Simulation summary

| compound | symmetry | system | experimental value | method | remark | result |
|---|---|---|---|---|---|---|
| GdO2 | C2/m | - | - | GGA-PBEsol | - | bulk modulus B_0 149 GPa |
| mu-Nb6Co7 | R-3m, no. 166 | - | - | r²SCAN | - | DOS within ~0.4 eV of E_F 0.997 states/eV per atom; electron spin polarization in an energy window around E_F -9.60 %; largest single-site spin moment (m_max) 1.871 μ_B |
| Y2WMoSi2C | Cm, no. 8 | +1% strain applied along the [001] axis | - | SOGGA11 | - | DOS within ~0.2 eV of E_F 0.280 states/eV per atom; strain energy E_s 0.768 meV/atom; axial stress under uniaxial loading (tensile positive) 1.536 GPa |
| CuBiSb | I4mm | - | - | HSE06+D3(BJ) | doubtful | DOS within ~0.2 eV of E_F 0.373 states/eV per atom; mean Fermi velocity ⟨v_F⟩ 11.07 10⁵ m/s |
| HgMoO4 | P2/c | - | - | DD-r2SCANH | - | energy at which optical absorption first reaches 10 per micrometre 3.799 eV; optical reflectivity at a wavelength of 589 nm 18.49 %; index of refraction at 589 nm 2.509; extinction coefficient κ (λ = 589 nm) 0.000; index of refraction at 193 nm 1.941; extinction coefficient κ (λ = 193 nm) 1.560 |
| Ni2PdCuSn4 | P-3m1, no. 164 | - | - | SCAN+rVV10 | - | DOS within ~0.2 eV of E_F 0.473 states/eV per atom |
| ZrTa2Fe3 | P4/mmm | spins ferromagnetic | - | LDA (VWN) | - | magnetization M 0.29 μ_B/atom |
| Ba2LaAu | Pmmn, no. 59 | - | - | r²SCAN | - | crystal density 5.636 g/cm³; avg. NN distance r_NN 3.156 Å; a-axis lattice constant 4.206 Å; unit-cell parameter b 11.58 Å; lattice constant c 7.385 Å; mean La-site bond distance (CN = 2) 2.940 Å |
| ordered Cs2AuAs0.5P0.5 | Amm2, no. 38 | -1.6% strain applied along the [100] axis | - | HSE | - | maximum first-shell bond length around arsenic 2.512 Å |
| LaAu3O4 | Pm-3n, no. 223 | - | - | vdW-DF | without LO-TO splitting | ω_max(Γ) 414 cm-1 |
| InGaP2 | P3m1 | +3% biaxial strain in the (0001) plane, other dimensions held | unstrained InGaP2 (phase not stated): band gap 1.8 eV | HSE | - | calculated energy band gap 1.05 eV |
| ordered MgSe0.5S0.25Te0.25 | I-42m, no. 121 | - | - | r²SCAN | - | crystal density 3.202 g/cm³; avg. NN distance r_NN 2.532 Å; a-axis lattice constant 6.008 Å; lattice constant c 11.92 Å; mean Mg-site bond distance (CN = 4) 2.599 Å |
| Mo2IrPt5 | Amm2, no. 38 | under biaxial strain of +2% in the (001) plane | - | r²SCAN | - | DOS within ~0.2 eV of E_F 0.716 states/eV per atom; strain energy E_s 17.11 meV/atom; average of the two in-plane principal stresses (tension taken as positive) 8.962 GPa |
| Mo3C2 | Cmcm, no. 63 | - | - | GGA-PBEsol | - | DOS within ~0.2 eV of E_F 0.416 states/eV per atom |
| Sr2Pd4ZnSi3 | P-4m2, no. 115 | - | - | SevenNet-0 (machine-learned potential) | - | lowest zone-center optical phonon frequency (negative if imaginary) 44.37 cm-1 |
| CsCaP | P4/nmm, no. 129 | - | - | r2SCAN+D4 | - | directionally averaged hole effective mass (harmonic mean) 1.226 m_e |
| beta-MgMoO4 | C2/m, no. 12 | under biaxial strain of -1.5% in the (001) plane | - | HSE | - | a-axis lattice constant 10.14 Å; unit-cell parameter b 9.159 Å; lattice constant c 7.090 Å; crystal density 3.879 g/cm³; avg. NN distance r_NN 1.796 Å; minimum first-shell distance around Mg 2.014 Å |
| FeO2Br | C2/m, no. 12 | in the FeO2I lattice | - | PBEsol+DMFT | - | largest screened d-shell local moment in the paramagnetic phase 4.796 μ_B; maximum equal-time d-shell moment 4.816 μ_B |
| Ca2CoPt3 | R-3m, no. 166 | - | - | HSE | not the ground state | magnetization M 0.32 μ_B/atom |
| TiV2Cr | Fm-3m, no. 225 | - | - | MACE-MPA-0 (machine-learned potential) | - | c11 241.2 GPa; c12 118.2 GPa; c44 -12.86 GPa |
| La4PSe3 | I4/mmm, no. 139 | under biaxial strain of +1.5% in the (001) plane | - | PET-MAD-S 1.6 (machine-learned potential) | - | average volume per atom 28.9 Å3/atom |
| Rb2CuCrCl6 | P-3m1, no. 164 | two-up, one-down spin sequence | - | GGA-PBEsol | - | magnetization M 0.10 μ_B/atom |
| IrCo4Ni3 | P3m1, no. 156 | - | - | r2SCAN+rVV10 | - | magnetization M 1.28 μ_B/atom |
| RhCo7 | P-6m2, no. 187 | +2.4% (11-20) biaxial strain, out-of-plane dimension fixed | - | HSE | - | calculated energy band gap 0.00 eV |